Computed values

Crystal  Symmetry  Theory  Remark  Energy of formation [eV per atom]
IrMoRe2Ta4  Pmmm  LDA  -  -0.39
Mg2Cd6TeSSe6  P1  HSE06  -  -0.88
Cd3STe2  Imm2  PBEsol  -  -0.44
MgCd2STe2  Cm  PET-MAD-S 1.6 (machine-learned potential)  -  -0.84
VZrGe  I4/mmm  mBEEF  doubtful: it includes the strain energy of another functional's geometry  -0.73
Ca8Mg5Zn  Cmmm  GAM  doubtful: it includes the strain energy of another functional's geometry  -0.01
rock salt lead polonide  -  PBEsol  -  -0.23
Ga4Au4Pd3NiPt4  I4mm  HSE06  -  -0.49